DFT results

| Crystal | Symmetry | System | Functional | Ionization potential (IP) [eV] |
|---|---|---|---|---|
| (1 1 1)-oriented antifluorite Li2Se surface | - | film thickness 17.4 Å | RPBE | 4.39 |
| ZnGeN2 | P21/c | (010) surface, 6.4 Å film | RPBE | 5.60 |